hybrid DFT (HSE06) run on Cd7S2Te5 (space group R3m) finished: calculated band-gap energy = 0.97 eV
hybrid DFT (HSE06) run on ordered In0.4Al0.6As (space group I-4m2) finished: calculated band-gap energy = 1.69 eV
B1WC run on In4NP3 (space group P3m1) (remark: doubtful: the k-mesh, or the interpolation on it, may be too coarse) finished: calculated band-gap energy = 0.35 eV
DFT-PBEsol run on TiNi2Al (space group I4/mmm) finished: calculated band-gap energy = 0.00 eV; vs experimental value: TiNi2Al (Heusler, Fm-3m): band gap = 0 eV (a metal, no gap)
WC run on Na4GaCl5 (space group C2/m) finished: calculated band-gap energy = 3.61 eV
HISS run on Sr2MoH2 (space group Fmmm) finished: calculated band-gap energy = 0.00 eV
HSEsol+SOC run on IrPdCuGa (space group F-43m) finished: calculated band-gap energy = 0.00 eV
hybrid DFT (HSE06) run on SnC (space group P4_2/mnm), +1% strain along the [001] axis, no transverse cell relaxation (remark: doubtful: the pseudopotential, basis or grid may have caused an error) finished: calculated band-gap energy = 2.45 eV
hybrid DFT (HSE06) run on Zr6NiGa2 (space group P-62m) finished: calculated band-gap energy = 0.00 eV
MS0 run on Sr3FeNb2O9 (space group P-3m1) finished: calculated band-gap energy = 1.54 eV
hybrid DFT (HSE06) run on Cd7SeTe6 (space group R3m) finished: calculated band-gap energy = 1.28 eV
evGW@r²SCAN run on Ga6Se5S (space group P3m1) finished: calculated band-gap energy = 2.36 eV